| compound | space group | system | functional | remark | ⁹¹Zr dipolar hyperfine term T (A∥ = a_iso + 2T) [MHz] |
|---|---|---|---|---|---|
| monoclinic ZrO2 | P21/c | Cu on Zr's site, charge +1, spin 1, about C1 symmetry, nucleus: Zr with 7 O at 2.07 to 2.19 Å, 4.46 Å from the atom with the most spin | HSE06 hybrid DFT | hardly checked against measurements for such a metal; a lower, rearranged state exists; the isotropic part lacks core polarization | -0.25 |
| HfZrO4 | Pc | Ti on Hf's site, polar orthorhombic phase, Hf and Zr in alternate (001) planes, charge +1, spin 1/2, about C1 symmetry, nucleus: Zr with 7 O at 2.03 to 2.29 Å, 2.29 Å from the atom with the most spin | PBEsol on HSE06 geometries | hardly checked against measurements for such a metal; a lower, rearranged state exists; the isotropic part lacks core polarization | -0.73 |